Simulation summary

We ran r²SCAN on monoclinic ordered Sn2Mg0.5Zn0.5O3 (Pm) and found that its computed band gap Eg is 1.45 eV. When scheelite-type YVO4 (I41/a) is calculated with HSE06, the computed widest DOS gap near the Fermi level EF is 4.400 eV and the computed energy of the lowest unoccupied state relative to the highest occupied state is 4.400 eV. In the lab, YVO4 (I41/amd) shows a band gap of 3.5 eV.